As measured, Mg2SiO4 (forsterite, olivine, Pnma) has a band gap of 8.8 eV (approximate). HSE gives orthorhombic Mg2SiO4 (space group Cmc21) a theoretical band gap of 6.79 eV. DD-r²SCANH with spin-orbit coupling predicts that orthorhombic LuCuS2 (space group Pnma) has a theoretical band gap of 2.82 eV. r²SCAN+rVV10 predicts that tetragonal BaZnSb8 (space group P4/nmm) has a theoretical band gap of 0.00 eV. HSE predicts that rhombohedral K4HgP2 (space group R-3m) has a theoretical band gap of 1.69 eV. r²SCAN predicts that Mn2FeCoNi (space group Cmmm) has a theoretical band gap of 0.00 eV. r²SCAN+rVV10 gives orthorhombic KLiHfS3 (space group Cmcm) a theoretical band gap of 1.92 eV. HSE predicts that YPaO4 (space group I41/amd) has a theoretical band gap of 4.49 eV. HSE predicts that cubic Na3PSe4 has a theoretical band gap of 2.09 eV.